Calculated properties

PBEsol on HSE06 geometries run on SiO2 on the polar faces of 4H-SiC (model 4), regular C-C bond with added O (charge +2; 0.9 Å into the 4H-SiC from the interface at the Si face (0001) of 4H-SiC; nearest its centre are C at 1.1 Å, C at 1.1 Å and H at 1.7 Å) in a stack (remark: atoms' shifts narrowly missed their lab check; one small model of the interface; atoms move off their sites; the passivant doesn't stay bonded at the defect; a bond of the stack has broken; the named bond stays whole, and another breaks) finished: initial-state O 1s binding-energy shift caused by the defect (one atom 3.0 Å from the defect's centre) = 1.21 eV, initial-state Si 2p binding-energy shift caused by the defect (one atom 3.2 Å from the defect's centre, the 3rd highest in value of 3 sorts there) = 0.73 eV, initial-state Si 2p binding-energy shift caused by the defect (one atom 3.2 Å from the defect's centre, the 2nd highest in value of 3 sorts there) = 1.26 eV, initial-state Si 2p binding-energy shift caused by the defect (one atom 3.2 Å from the defect's centre, the highest in value of 3 sorts there) = 1.32 eV, initial-state O 1s binding-energy shift caused by the defect (one atom 3.2 Å from the defect's centre) = 1.18 eV, initial-state Si 2p binding-energy shift caused by the defect (one atom 3.5 Å from the defect's centre) = 0.68 eV